Simulation summary

At the non-spin-polarized r²SCAN+rVV10//rev-vdW-DF2 level, CHC(ads) → C2(ads) + H(ads) on IrAl(110) (remark: the same calculation in rev-vdW-DF2 missed its lab check; these minima needn't be the lowest) shows an E_TS − E_min, with min the local minimum just before the transition state of 1.070 eV and an intrinsic reverse barrier from the local minimum adjoining the transition state on the product side of 0.883 eV.

According to non-spin-polarized r²SCAN+rVV10//rev-vdW-DF2, the surface reaction cyclo[CH(O)CH2CH2CHCHCH2CH2CH](ads) → cod(ads) + O(ads) on Ru(0001) (cod: 1,5-cyclooctadiene) (remark: the same calculation in rev-vdW-DF2 missed its lab check; these minima needn't be the lowest) has an E_TS − E_min, with min the local minimum just before the transition state of 0.440 eV and an intrinsic reverse barrier from the local minimum adjoining the transition state on the product side of 1.569 eV.